compound	case	method	remark	excess s-electron population in the atomic sphere over that of the same atom in the absence of the defect
low-density a-InGaZnO4 model with ρ = 4.75 g·cm⁻³	In atom (with a share of the trapped electrons; neighbours O at 2.17, 2.30 and 2.51 Å; nearest metal Zn at 3.14 Å; 3.22 Å from the defect) at an O vacancy holding one H (charge -1; as H on metal; the missing O was bonded to 2 In, 1 Ga and 1 Zn; nearest metals Zn at 2.1 Å, Ga at 2.2 Å, In at 2.6 Å, Ga at 3.2 Å and In at 3.2 Å)	r²SCAN	a learned potential made the glass; it may ionize in a larger cell; metals trap two of the electrons, and in HSE06 such forms are almost never as stable as charge +1; includes a lasting rearrangement of the glass	0.34